Calculated properties

crystal; symmetry; case; method; remark; result; measured
Ba4Sb2O; I4mm; on the lattice of Sr4Sb2O; HSE; -; "mean distance to the nearest neighbour 2.849 Å; mean distance from the Ba site to its first shell of neighbours 3.283 Å"; -
BaPtTeO6; P312; -; RPA@r2SCAN; -; formation energy -1.55 eV per atom; -
ordered TiSi0.25Ge0.75; Cm; on the lattice of Sn4SiGe3; HISS; -; magnetic moment 0.49 μB per atom; -
Zr6PtIn; Pm-3; -; vdW-DF-cx; -; volume 20.7 Å³ per atom; -
TiPd5Zn; P4/mmm; -; SG4; -; formation energy -0.44 eV per atom; -
BaEuRu2Ir2Ge4; C222; -; GGA-PBEsol; -; "density 10.24 g/cm³; mean distance to the nearest neighbour 2.613 Å; lattice constant a 5.990 Å; lattice constant b 10.54 Å; lattice constant c 5.991 Å; mean distance from Ba to its 22 nearest neighbours 3.557 Å"; -
YMoN3; Ama2; -; PET-MAD-S 1.6 (machine-learned potential); -; formation energy -1.13 eV per atom; -
PtCu2Al2; P3m1; -; GGA-PBEsol; -; volume 14.5 Å³ per atom; -
In2Ga2AsP2Sb; P2; -; r²SCAN; -; volume 25.7 Å³ per atom; -
Ba2LaO3F; P4/nmm; -; r²SCAN; -; volume 20.7 Å³ per atom; -
Cs2NiBr5; I4mm; -; r²SCAN; -; electron effective mass 2.25 electron masses; -
CoPt2Sn; P4/mmm; -; DFT-LDA; not the ground state; magnetic moment 0.20 μB per atom; -
Ti3S4Se2; P3m1; -; r2SCAN+rVV10; -; lowest optical phonon at the zone centre (negative if imaginary) 27.06 cm⁻¹; -
NiAs-type magnesium selenide; P6_3/mmc; +0.75% biaxial strain in the (0001) plane; HSE12; -; volume 20.5 Å³ per atom; -
FeRhCoSi; F-43m; +1% uniaxial strain along [001]; HSE; without LO-TO splitting; highest zone-center phonon 287 cm⁻¹; -
HgIn2Te4; P-42m; -; HSE12; -; calculated band gap 1.59 eV; HgIn2Te4 (phase not stated): band gap 0.86 eV (298 K, defect chalcopyrite structure uncertain)